Ni$_2$Cu$_2$AlIn$_2$ [Amm2, #38]
functional: PET-OMat-S (machine-learned potential)
remark: doubtful: the cell and its end members may not have kept one structure
energy of mixing from Ni2Cu2Al3 and Ni2Cu2In3 in the I4mm structure: 44.53 meV/atom